Within GGA-PBEsol, MnCoGe in P-62m is found to have a transverse speed of sound in a polycrystal of 2.755 km/s and an elastic Debye temperature of 397.1 K.

AuAl in Pnma was studied in GGA-PBEsol, where its volume equals 17 Å³ per atom.

HfTi7N8 in C2/m was studied in r²SCAN, where its density of states within about 0.4 eV of the Fermi level equals 0.416 states/eV per atom.

The (0001) surface plane of Fe3In in P6_3/mmc (8.4 Å thick) was studied in GGA-PBEsol, where its net moment equals 1.8 μB per atom.

InAl4AsSb3P in Cm was studied in r²SCAN, where its volume equals 27 Å³ per atom.

Within DFT-LDA, the (100) surface plane of Ga5P3As2 in C2 (17.5 Å thick) is found to have an electron affinity of 3.8 eV.

Within TASK, the (010) surface plane of NbPd2 in Immm (9.8 Å thick) is found to have a density of states within about 0.2 eV of the Fermi level of 0.762 states/eV per atom.

Within HSE03, the (10-10) surface of hcp Ba in P63/mmc (3.8 Å film) is found to have a density of states within about 0.2 eV of the Fermi level of 2.378 states/eV per atom.

The (110) surface of PtAgCu2 in P4/mmm (5.9 Å film) was studied in r²SCAN, where its surface energy equals 1.6 J/m².

Within GGA-PBEsol, the (110) surface plane of TaMn2Ge in Fm-3m (6.2 Å thick) is found to have a surface energy of 2.4 J/m².

Fe4Co in Fmmm was studied in r²SCAN (remark: doubtful: two programs disagree under PBEsol), where its density of states within about 0.2 eV of the Fermi level equals 0.495 states/eV per atom.

The (110) surface plane of La2H5 in I4_1/amd (3.9 Å thick) was studied in DFT-LDA (remark: doubtful: it includes the strain energy of another functional's geometry), where its surface energy equals 0.9 J/m².